anatase TiO2 in No. 141, Sc(Ti), defect charge 0, electron spin 1/2, point symmetry close to C_2v by r2SCAN on HSE06 geometries (remark: a lower, rearranged state exists) -> net unpaired spin on all oxygen atoms combined 1.06 electrons, net unpaired spin on all scandium atoms combined -0.01 electrons, net unpaired spin on all titanium atoms combined -0.06 electrons